Simulation summary

* amorphous WO3, reaction W-O + HCl → W-Cl + H-O of one molecule with one W-O bond, at one 1.93 Å bond picked as typical, with the attacked W bonded to 6 O, and the leaving O to 2 W at an angle of 109° to the bond, in the product: r2SCAN+rVV10 (remark: a learned potential made the glass; its cells are open ones, with large voids; the attacked bond doesn't fully break) Bader charge of the attacked W 3.01 e, Bader charge of the leaving O -1.24 e, Bader charge of the molecule's Cl -0.43 e, Bader charge of the transferred H 0.71 e